Computed values

When a Ta atom (bonded to 5 Cl, and to O of the surface) of intact adsorbed TaCl5 on bare monoclinic ZrO2(-111) (coverage 0.75 per nm²) is calculated with HSE06 ΔSCF on r2SCAN+rVV10 geometries (remark: not checked against measurements; less sure for a transition metal in a compound), the Ta 4f7/2 binding energy shift relative to Ta bonded to 5 Cl in gas-phase TaCl5 is -1.82 eV. When a surface Ta atom (bonded to 5 O, and to Cl of the adsorbate; 1.9 Å below the adsorbate-free surface's top heavy atom) beside reacted SiH2Cl2 (split into ClH2Si (on O) and Cl (on Ta)) on am-Ta2O5 with a surface OH concentration of 4.7 per nm² (θ = 0.79 nm⁻²) is calculated with PBEsol ΔSCF on r2SCAN+rVV10 geometries (remark: its lab check passed, but had no case like this; one small patch, and a learned potential made the glass; the surface is metastable, as it has a lower form; other products may be lower; less sure for a transition metal in a compound), the XPS chemical shift of Ta 4f7/2 from the substrate component is -0.16 eV. When a surface Ta atom (bonded to 5 N, and to Cl of the adsorbate; 0.7 Å below the adsorbate-free surface's top heavy atom; one of 2 alike) beside intact adsorbed MoOCl4 on bare, distorted (100) surface of cubic TaN (θ = 0.65 nm⁻²) is calculated with PBEsol ΔSCF on r2SCAN+rVV10 geometries (remark: its lab check passed, but had no case like this; the thin slab distorts; the surface is metastable, as it has a lower form; partly dissociated, with a bond stretched by over 18%; the slab is probably too thin, so it may be 0.4 eV off; at best metastable, as a reacted form is lower), the XPS chemical shift of Ta 4f7/2 from the substrate component is 0.01 eV. We ran PBEsol ΔSCF on r2SCAN+rVV10 geometries on a Ta atom (in F4Ta; bonded to 4 F, and to 3 O of the surface) of reacted TaF5 (split into F4Ta (on Hf and O) and F (on Hf)) on clean m-HfO2(-111) (θ = 0.76 nm⁻²) (remark: not checked against measurements; other products may be lower; less sure for a transition metal in a compound) and found that its Ta 4f7/2 binding energy shift relative to Ta bonded to 5 F in gas-phase TaF5 is -3.40 eV.